Calculated properties

Q: What does HSE06 give for F on N's site next to Mn on Ga's site in wurtzite GaN in P63mc (charge +2, spin 2, about Cs symmetry, nucleus: Ga with 4 N at 1.93 to 1.95 Å, 3.25 Å from the atom with the most spin, mean of 2 alike) (remark: the isotropic part lacks core polarization)?
A: The gallium-69 hyperfine parameter along the principal axis of weakest coupling is 15.0 MHz, the intermediate-magnitude principal value of the ⁶⁹Ga hyperfine tensor is 15.7 MHz and the ⁶⁹Ga A-tensor eigenvalue of largest magnitude is 19.0 MHz.